{"compound": "SrAgP", "space_group": "P63/mmc", "method": "r²SCAN", "mass per unit volume [g/cc]": 5.38, "energy above the lowest-energy combination of other phases [meV per atom]": -56, "cohesive energy per atom [eV per atom]": 3.57}
{"compound": "Ni2ZrAl", "space_group": "Fm-3m", "method": "GGA-PBEsol", "mass per unit volume [g/cc]": 7.05, "density of states at the Fermi level [per eV per atom]": 0.81}
{"compound": "Rb2AgTaS4", "space_group": "Fddd", "method": "r2SCAN+rVV10", "mass per unit volume [g/cc]": 4.21, "energy above the lowest-energy combination of other phases [meV per atom]": -10, "cohesive energy per atom [eV per atom]": 4.39}
{"compound": "Ba2BiCl", "space_group": "R-3m", "method": "r2SCAN+rVV10", "mass per unit volume [g/cc]": 5.45, "energy above the lowest-energy combination of other phases [meV per atom]": 96, "cohesive energy per atom [eV per atom]": 3.91}
{"compound": "A15 Mo3Al", "space_group": "Pm-3n", "method": "r²SCAN", "mass per unit volume [g/cc]": 8.64, "energy above the lowest-energy combination of other phases [meV per atom]": -128, "cohesive energy per atom [eV per atom]": 5.38, "density of states at the Fermi level [per eV per atom]": 0.43, "measured": "density 8.2 g/cm³"}
{"compound": "Cs2HfF6 (caesium hexafluorohafnate)", "space_group": "P-3m1", "method": "r2SCAN+rVV10", "mass per unit volume [g/cc]": 5.48, "energy above the lowest-energy combination of other phases [meV per atom]": -40, "cohesive energy per atom [eV per atom]": 5.27}
{"compound": "elpasolite Cs2NaLuCl6", "system": "no spin", "method": "r2SCAN+rVV10", "mass per unit volume [g/cc]": 3.83, "cohesive energy per atom [eV per atom]": 4.04}
{"compound": "YAgS2", "space_group": "R3m", "method": "r²SCAN", "mass per unit volume [g/cc]": 4.57, "energy above the lowest-energy combination of other phases [meV per atom]": 38, "cohesive energy per atom [eV per atom]": 4.75}
{"compound": "Cu2MgSiS4", "space_group": "Pmn21", "method": "r²SCAN", "mass per unit volume [g/cc]": 3.43, "energy above the lowest-energy combination of other phases [meV per atom]": 2, "cohesive energy per atom [eV per atom]": 4.09, "measured": "density 3.392 g/cm³ (orthorhombic, from X-ray cell)"}
{"compound": "zinc-blende ZnSe", "method": "r2SCAN+rVV10", "mass per unit volume [g/cc]": 5.34, "energy above the lowest-energy combination of other phases [meV per atom]": -494, "cohesive energy per atom [eV per atom]": 3.02, "measured": "density 5.266 g/cm³, cohesive energy 2.7 eV per atom (zincblende)"}
{"compound": "TiIn", "space_group": "P4/mmm", "method": "GGA-PBE", "mass per unit volume [g/cc]": 7.01, "energy above the lowest-energy combination of other phases [meV per atom]": -19, "cohesive energy per atom [eV per atom]": 3.95, "density of states at the Fermi level [per eV per atom]": 0.82}
{"compound": "Sr2YBiO6", "space_group": "Fm-3m", "method": "r²SCAN", "mass per unit volume [g/cc]": 6.18, "energy above the lowest-energy combination of other phases [meV per atom]": 93, "cohesive energy per atom [eV per atom]": 5.28}